Task: estimate the DFT-PBEsol result for a neutral Ti vacancy (site 2 of 3) in Ti3TaAl8 [Amm2] (36-atom cell, from the pure elements).
Answer: defect formation energy 2.20 eV

Task: estimate the SevenNet-l3i5 (machine-learned potential) result for a neutral Zr vacancy in HfZrCS [R3m] (28-atom cell, from the pure elements).
Answer: defect formation energy 3.75 eV

Task: estimate the DFT-PBEsol result for neutral interstitial neon (Ne_{i}) in monoclinic Sc5Pd4Ge6 (scandium palladium germanide) [C2/m, #12] (30-site supercell, all Δμ = 0 relative to the elemental phases).
Answer: defect formation energy 2.87 eV

Task: estimate the DFT-r2SCAN result for a neutral B vacancy in CaPt2B2C [I4/mmm] (30-atom cell, from the pure elements).
Answer: defect formation energy 2.97 eV

Q: What does PET-MAD-S 1.6 (machine-learned potential) give for a neutral lanthanum-on-platinum antisite (La_{Pt}) (next to 2 Zn) in monoclinic intermetallic La3Pt4Zn4 [C2/m, #12] (33-site supercell, all Δμ = 0 relative to the elemental phases)?
A: The defect formation energy is 3.49 eV.

Q: What does MACE-MPA-0+D3(BJ) (machine-learned potential) give for neutral interstitial helium (He_{i}) in monoclinic Ga2Te2BrI [Cm, #8] (36-site supercell, all Δμ = 0 relative to the elemental phases)?
A: The defect formation energy is 0.18 eV.

Task: estimate the r2SCAN+rVV10 result for a neutral oxygen vacancy (V_{O}) (2-fold site) in NaFeGe2O6 pyroxene (40-site supercell, all Δμ = 0 relative to the elemental phases) (remark: not the ground state; doubtful: it includes the strain energy of another functional's geometry).
Answer: defect formation energy 3.66 eV

Q: What does DFT-PBEsol give for a neutral silver vacancy (V_{Ag}) in tetragonal Au5AgSb (gold silver antimonide) [P4/mmm, #123] (28-site supercell, all Δμ = 0 relative to the elemental phases)?
A: The defect formation energy is 0.71 eV.

Task: estimate the PET-MAD-S 1.6 (machine-learned potential) result for a neutral germanium self-interstitial (Ge_{i}) in monoclinic LaYRh2Ge4 (lanthanum yttrium rhodium germanide) [C2/m, #12] (32-site supercell, all Δμ = 0 relative to the elemental phases).
Answer: defect formation energy 0.97 eV

Task: estimate the DFT (LDA) result for a neutral oxygen self-interstitial (O_{i}) in tetragonal IrGaO4 (iridium gallium oxide) [I4_1md, #109] (24-site supercell, all Δμ = 0 relative to the elemental phases) (remark: doubtful: it includes the strain energy of another functional's geometry).
Answer: defect formation energy 2.23 eV

Q: What does HSE06+D3(BJ) give for a neutral sulfur vacancy (V_{S}) (site 4 of 10) in trigonal Hf3ZrTaS10 (hafnium zirconium tantalum sulfide) [P3m1, #156] (45-site supercell, all Δμ = 0 relative to the elemental phases) (remark: doubtful: it includes the strain energy of another functional's geometry)?
A: The defect formation energy is 2.89 eV.

Q: What does DFT-PBEsol give for a neutral barium vacancy (V_{Ba}) in tetragonal Ba2ScPd4Sb3 (barium scandium palladium antimonide) [P-4m2, #115] (30-site supercell, all Δμ = 0 relative to the elemental phases)?
A: The defect formation energy is 3.44 eV.